DFT results

When antifluorite Li2Te (+2.25% uniaxial strain along [001], other dimensions held) is calculated with PBE (remark: without LO-TO splitting), the maximum zone-center phonon frequency (no LO-TO splitting) is 293 1/cm.
We ran PBEsol on normal spinel Mg2SnO4 (Fd-3m) (remark: without LO-TO splitting) and found that its maximum zone-center phonon frequency (no LO-TO splitting) is 699 1/cm.
We ran r²SCAN on Au2Pb (Fd-3m) (+2.4% biaxial strain in the (110) plane) (remark: without LO-TO splitting) and found that its maximum zone-center phonon frequency (no LO-TO splitting) is 170 1/cm.
We ran MACE-MPA-0 (machine-learned potential) on tetragonal HfZr2NbO8 (I-4) (remark: without LO-TO splitting) and found that its maximum zone-center phonon frequency (no LO-TO splitting) is 651 1/cm.